First-principles data

the lanthanum copper aluminum silicide LaCuAl2Si (I4mm, #107) was studied in r²SCAN, where its elastic constant (C11) equals 159 GPa, its elastic constant (C12) equals 56.1 GPa, its elastic constant (C13) equals 64.8 GPa, its elastic constant (C33) equals 159 GPa, its elastic constant (C44) equals 79.9 GPa and its elastic constant (C66) equals 60.9 GPa.
La2Ni4GeAs3 (P-4m2, #115) was studied in r²SCAN, where its elastic constant (C11) equals 196 GPa, its elastic constant (C12) equals 80.5 GPa, its elastic constant (C13) equals 93.9 GPa, its elastic constant (C33) equals 186 GPa, its elastic constant (C44) equals 70.4 GPa and its elastic constant (C66) equals 50.4 GPa.
MgPd4Pt2 intermetallic (C2/m, #12) was studied in r²SCAN, where its elastic constant (C44) equals 83.4 GPa, its elastic constant (C55) equals 51.2 GPa, its elastic constant (C66) equals 97.3 GPa, its elastic constant (C15) equals -21.1 GPa, its elastic constant (C25) equals 5.1 GPa and its elastic constant (C35) equals 21.6 GPa.
C8H8O14P2Sn4 (P21/c, #14) was studied in r²SCAN+rVV10, where its elastic constant (C44) equals 16.5 GPa, its elastic constant (C55) equals 12.7 GPa, its elastic constant (C66) equals 15.9 GPa, its elastic constant (C15) equals 4.7 GPa, its elastic constant (C25) equals 3.5 GPa and its elastic constant (C35) equals 2.1 GPa.
Within r²SCAN, the iridium sulfide IrS2 (C2/m, #12) is found to have an elastic constant (C46) of -5.2 GPa.
Within r²SCAN+rVV10, the lanthanum arsenide La2As (I4/mmm, #139) is found to have an elastic constant (C11) of 110 GPa, an elastic constant (C12) of 30.8 GPa, an elastic constant (C13) of 40.2 GPa, an elastic constant (C33) of 124 GPa, an elastic constant (C44) of 33.8 GPa and an elastic constant (C66) of 51.6 GPa.
Within r²SCAN+rVV10, C6H12Br2N4NiO2 (P21/c) is found to have an elastic constant (C46) of -0.2 GPa.
Ta2V3Ru intermetallic (R-3m, #166) was studied in r²SCAN, where its elastic constant (C11) equals 347 GPa, its elastic constant (C12) equals 163 GPa, its elastic constant (C13) equals 182 GPa, its elastic constant (C33) equals 382 GPa, its elastic constant (C44) equals 101 GPa and its elastic constant (C14) equals 9.8 GPa.
Within r²SCAN, Ba3In4Al2 intermetallic (C2/m, #12) is found to have an elastic constant (C11) of 59.0 GPa, an elastic constant (C12) of 19.6 GPa, an elastic constant (C13) of 19.7 GPa, an elastic constant (C22) of 79.4 GPa, an elastic constant (C23) of 22.5 GPa and an elastic constant (C33) of 64.6 GPa.
ZrPt2Cu2 intermetallic (C2/m, #12) was studied in r²SCAN, where its elastic constant (C11) equals 238 GPa, its elastic constant (C12) equals 173 GPa, its elastic constant (C13) equals 142 GPa, its elastic constant (C22) equals 253 GPa, its elastic constant (C23) equals 158 GPa and its elastic constant (C33) equals 298 GPa.
Within r²SCAN, the copper germanide Cu2Ge (P4/nmm, #129) is found to have an elastic constant (C11) of 153 GPa, an elastic constant (C12) of 100 GPa, an elastic constant (C13) of 94.4 GPa, an elastic constant (C33) of 231 GPa, an elastic constant (C44) of 15.0 GPa and an elastic constant (C66) of 45.5 GPa.
Within r²SCAN+U, BiCrGeO5 (P-1, #2) is found to have an elastic constant (C45) of 13.5 GPa, an elastic constant (C46) of 11.1 GPa and an elastic constant (C56) of 10.5 GPa.
Within r²SCAN, La3YS4 (C2/m) is found to have an elastic constant (C44) of 37.3 GPa, an elastic constant (C55) of 53.1 GPa, an elastic constant (C66) of 78.5 GPa, an elastic constant (C15) of -12.2 GPa, an elastic constant (C25) of -25.9 GPa and an elastic constant (C35) of 37.1 GPa.
the vanadium nickel phosphide VNiP2 (Pnma, #62) was studied in r²SCAN, where its elastic constant (C44) equals 139 GPa, its elastic constant (C55) equals 90.2 GPa and its elastic constant (C66) equals 138 GPa.
Within r²SCAN, Ru3Sn7 (Im-3m) is found to have an elastic constant (C11) of 203 GPa, an elastic constant (C12) of 78.8 GPa and an elastic constant (C44) of 22.2 GPa.
Within r²SCAN, Co3PdPt4 intermetallic (Cmmm, #65) is found to have an elastic constant (C11) of 296 GPa, an elastic constant (C12) of 166 GPa, an elastic constant (C13) of 172 GPa, an elastic constant (C22) of 294 GPa, an elastic constant (C23) of 179 GPa and an elastic constant (C33) of 304 GPa.